First-principles data

Formula & System & Theory & Remark & Diagonal component of the surface stress tensor along the 7.23 Å cell edge (tension positive) [N/m] & Tension-positive surface stress at right angles to the cell's 7.23 Å side [N/m] & Shear surface stress along the 7.23 Å cell edge (absolute value) [N/m] \\
\hline
freestanding nanosheet of polar Pmn2_1-phase HfO2 with (110) faces and 4 cation layers & indices in the a, b, c = 3.4, 5.1, 3.8 Å setting, adsorbate-free & r2SCAN+rVV10 & not checked against measurements & 5.13 & 4.42 & 0.69 \\